{"compound": "polar orthorhombic ZrO2 with C substituting for 3.12% of the cations", "system": "stress-free, one quasi-random Zr31CO64 cell, uniform polarization reversal with the polar and spacer layers swapping roles", "method": "DFT (PBEsol)", "remark": "not checked against measurements", "switching barrier [meV per formula unit]": 69.3, "energy of the reversed state relative to the start, with the dopants left in place [meV per formula unit]": 56.0, "spontaneous polarization (half the charge switched along c) [μC/cm²]": 47.4}
{"compound": "wz-GaN with Hf and compensating vacancies on 18.8% and 6.25% of the cation lattice sites, respectively", "system": "stress-free, one quasi-random Ga36Hf9N48 cell, uniform polarization reversal through the layered hexagonal structure", "method": "DFT (r2SCAN)", "remark": "not checked against measurements", "switching barrier [meV per formula unit]": 245.4, "energy of the reversed state relative to the start, with the dopants left in place [meV per formula unit]": -3.9, "spontaneous polarization (half the charge switched along c) [μC/cm²]": 109.8}
{"compound": "polar orthorhombic (Pca21) Hf0.5Zr0.5O2 with Gd on 6.25% of the cation sites and compensating vacancies on 1.56% of the O sites", "system": "(111) film at -1% biaxial strain, one quasi-random Hf15Zr15Gd2O63 cell, uniform polarization reversal through the tetragonal structure", "method": "DFT (PBEsol)", "remark": "not checked against measurements; the tetragonal structure is distorted", "switching barrier [meV per formula unit]": 49.5, "energy of the reversed state relative to the start, with the dopants left in place [meV per formula unit]": 22.5, "spontaneous polarization (half the charge switched along c) [μC/cm²]": 50.9}
{"compound": "Dy-substituted wurtzite AlN (4.17% cation-site substitution)", "system": "stress-free, one quasi-random Al46Dy2N48 cell, uniform polarization reversal through the layered hexagonal structure", "method": "HSE06 on r²SCAN+rVV10 geometries", "remark": "not checked against measurements", "switching barrier [meV per formula unit]": 225.9}
{"compound": "polar orthorhombic (Pca21) HfO2 with C on 3.12% of the cation sites", "system": "stress-free, one quasi-random Hf31CO64 cell, lowest unconstrained path found for polarization reversal in 32 formula units", "method": "DFT (LDA)", "remark": "not checked against measurements", "switching barrier [meV per formula unit]": 75.0}
{"compound": "Pca2_1 Hf0.5Zr0.5O2:(Al,Si) with 6.25% Al and 3.12% Si on the cation sublattice and 1.56% charge-compensating V_O on the O sublattice", "system": "stress-free, one quasi-random Zr15Hf14Al2SiO63 cell, uniform polarization reversal with oxygen crossing the cation planes, through Pbcm", "method": "DFT (PBEsol)", "remark": "not checked against measurements; the polar phase is strongly distorted", "switching barrier [meV per formula unit]": 151.8, "energy of the reversed state relative to the start, with the dopants left in place [meV per formula unit]": 16.2, "spontaneous polarization (half the charge switched along c) [μC/cm²]": 80.7}
{"compound": "polar orthorhombic (Pca21) HfO2 with Ca on 3.12% of the cation sites and compensating vacancies on 1.56% of the O sites", "system": "stress-free, one quasi-random Hf31CaO63 cell, uniform polarization reversal with oxygen crossing the cation planes, through Pbcm", "method": "DFT (LDA)", "remark": "not checked against measurements", "switching barrier [meV per formula unit]": 164.6, "energy of the reversed state relative to the start, with the dopants left in place [meV per formula unit]": -0.1, "spontaneous polarization (half the charge switched along c) [μC/cm²]": 66.1}
{"compound": "polar orthorhombic ZrO2 with Ge substituting for 6.25% of the cations", "system": "(111) film at 0% biaxial strain, one quasi-random Zr30Ge2O64 cell, lowest unconstrained path found for polarization reversal in 32 formula units", "method": "DFT (r2SCAN)", "remark": "not checked against measurements; the path passes a structure below both polar states", "switching barrier [meV per formula unit]": 5.9}